First-principles data

CsTaS$_{3}$ in Cmc2$_{1}$, orthorhombic by r²SCAN+rVV10 -> magnetic moment 0.00 μB per atom
alpha-cesium orthomolybdate in Pnma, orthorhombic by r²SCAN+rVV10 -> magnetic moment 0.00 μB per atom
MoRu in P4/mmm, tetragonal by r2SCAN -> magnetic moment 0.00 μB per atom
Pt2Al3Si in Pn-3m by r²SCAN+rVV10 -> magnetic moment 0.00 μB per atom
Sr$_{3}$Sn$_{2}$O$_{3}$Te$_{3}$ in R3m, rhombohedral by r2SCAN -> magnetic moment 0.00 μB per atom
LuSeF in P4/nmm, tetragonal by r2SCAN -> magnetic moment 0.00 μB per atom
PbGaBr$_{3}$ in R3c, rhombohedral by r2SCAN -> magnetic moment 0.00 μB per atom
HfHF3 in R-3m by r2SCAN -> magnetic moment 0.00 μB per atom
NbCuGe$_{2}$ in P4/nmm, tetragonal by r2SCAN -> magnetic moment 0.00 μB per atom
CuHgSi$_{3}$As$_{5}$ in P1, triclinic by r2SCAN -> magnetic moment 0.00 μB per atom
Na$_{2}$TlBO$_{3}$ in P2$_{1}$/m, monoclinic by r2SCAN -> magnetic moment 0.00 μB per atom
LuAl in Pnma, orthorhombic by r²SCAN+rVV10 -> magnetic moment 0.00 μB per atom
rubidium niobate in R3m, rhombohedral by HSE06 -> magnetic moment 0.00 μB per atom
OsIr3Al4 in Im-3m by r2SCAN -> magnetic moment 0.00 μB per atom
Sn2Sb2Te5 in R-3m by r²SCAN+rVV10 -> magnetic moment 0.00 μB per atom
La$_{2}$PSe in R-3m, rhombohedral by r²SCAN+rVV10 -> magnetic moment 0.00 μB per atom
LuPtSn in P-62m by r2SCAN -> magnetic moment 0.00 μB per atom
LiW$_{2}$N$_{4}$H$_{3}$ in P3m1, trigonal by vdW-DF3-opt2 -> magnetic moment 0.00 μB per atom
Ra$_{3}$Ba in Pm-3m, cubic by PBE -> magnetic moment 0.00 μB per atom
Tc$_{2}$FeP$_{4}$ in C2/m, monoclinic by PBEsol -> magnetic moment 0.08 μB per atom
Sr$_{2}$CdZn$_{3}$P$_{4}$ in Pm, monoclinic by r2SCAN -> magnetic moment 0.00 μB per atom
AgMoO$_{2}$(AsO$_{4}$) in Pca2$_{1}$, orthorhombic by r²SCANh -> magnetic moment 0.00 μB per atom
K$_{3}$PtH$_{6}$ in P-3m1, trigonal by PBEsol -> magnetic moment 0.08 μB per atom
MgPdIn in F-43m by r2SCAN -> magnetic moment 0.00 μB per atom
TiV$_{4}$B$_{4}$P$_{3}$ in Amm2, orthorhombic by r²SCAN+rVV10 -> magnetic moment 0.00 μB per atom
IrPd$_{6}$Pt$_{9}$P$_{2}$ in Cm, monoclinic by r2SCAN -> magnetic moment 0.00 μB per atom
Zr3Rh2IrBi3 in P3m1 by r²SCAN+rVV10 -> magnetic moment 0.00 μB per atom
MnFeAs in P-62m, hexagonal by r2SCAN -> magnetic moment 0.00 μB per atom
KNb(BO$_{3}$)$_{2}$ in R-3c, rhombohedral by r²SCAN+rVV10 -> magnetic moment 0.00 μB per atom
LaNiBe$_{4}$ in P-6m2, hexagonal by r²SCAN+rVV10 -> magnetic moment 0.00 μB per atom
Ta2CN in P63/mmc by r2SCAN -> magnetic moment 0.00 μB per atom
Cs2TlBiF6 in I4/m by r²SCAN+rVV10 -> magnetic moment 0.00 μB per atom